Hg3Se2Te (Pmm2) was studied in PET-OMat-S (machine-learned potential), where its shear modulus (Hill average) equals 13.69 GPa, its Young's modulus (Hill average) equals 36.64 GPa, its Poisson's ratio (Hill average) equals 0.339, its longitudinal speed of sound in a polycrystal equals 2.737 km/s, its transverse speed of sound in a polycrystal equals 1.352 km/s and its elastic Debye temperature equals 141.2 K. Pb5S2Se2Te (R3m) (+2% uniaxial strain along [0001]) was studied in HSE, where its volume equals 29.4 Å³/atom. Cs2KRbPt2C4 (Cm) (-1% biaxial strain in the (010) plane) was studied in HSE, where its lowest optical phonon at the zone centre (negative if imaginary) equals 28.48 cm⁻¹. Within r2SCAN+D3(BJ), PtV<sub>2</sub>S<sub>4</sub>Se<sub>2</sub> (C2/m, #12) (fixed PtNb<sub>2</sub>S<sub>4</sub>Se<sub>2</sub> cell) is found to have a density of states within about 0.2 eV of the Fermi level of 0.200 states/eV per atom. the titanium molybdenum germanide TiMoGe<sub>4</sub> (Cmmm, #65) was studied in r²SCAN, where its electron-phonon coupling constant λ equals 0.360 and its electrons' mean free path at 300 K equals 8.071 nm. the lithium bismuth titanium oxide LiBiTi<sub>2</sub>O<sub>6</sub> (P4mm, #99) was studied in r2SCAN+D3(BJ)-ATM, where its static dielectric constant equals 36.8. CdB2GeO6 (R-3) (on the lattice of MgB2GeO6) was studied in HISS, where its computed band gap equals 7.66 eV. half-Heusler TaPtGa was studied in r²SCAN, where its formation energy equals -0.70 eV/atom. Ge<sub>6</sub>STe<sub>5</sub> (C2/m, #12) was studied in MACE-MPA-0 (machine-learned potential), where its lowest optical phonon at the zone centre (negative if imaginary) equals -97.09 cm⁻¹. intermetallic CoCuAl<sub>2</sub> (Cmme, #67) (fixed IrCuAl<sub>2</sub> cell) was studied in MS0, where its density of states within about 0.2 eV of the Fermi level equals 0.119 states/eV per atom. intermetallic Hg<sub>2</sub>Ag<sub>3</sub> (C2/m, #12) was studied in HISS, where its computed band gap equals 0.00 eV. intermetallic TiIr<sub>7</sub> (Fm-3m, #225) (under biaxial strain of +2% in the (001) plane) was studied in OFR2, where its density of states within about 0.2 eV of the Fermi level equals 0.646 states/eV per atom, its energy relative to the unstrained cell equals 20.05 meV/atom and its mean in-plane stress, positive in tension equals 11.19 GPa.